1. low-density amorphous InGaZnO<sub>4</sub> (4.75 g/cm³) with one O atom replaced by N, at an O site originally bonded to Ga at 1.86 Å, Ga at 1.89 Å, In at 2.23 Å: HSE06 (relaxed in HSE06) (remark: a learned potential made the glass; not checked against measurements, and a related check on crystals missed; one site in one model) reaction energy for filling the oxygen vacancy with ½N<sub>2</sub> (charge state 0 → -1, Fermi level at the CBM, negative if favorable) -0.42 eV, reaction energy for filling the oxygen vacancy with ½N<sub>2</sub> (charge state +2 → -1, Fermi level at the CBM, negative if favorable) -0.97 eV